formula & system & method & remark & ¹⁷O C_Q [MHz] \\
\hline
non-crystalline InGaZnO4 & O atom (bonded to 1 In and 2 Ga; 2.88 Å from the defect) at an O vacancy holding two H (charge 0; as two H on metals; the missing O was bonded to 3 In and 1 Ga; nearest metals Ga at 1.7 Å, In at 2.1 Å, In at 2.3 Å, In at 2.6 Å and Zn at 3.4 Å) & HSE06 on r2SCAN geometries & such values missed their lab check; a learned potential made the glass & 4.67 \\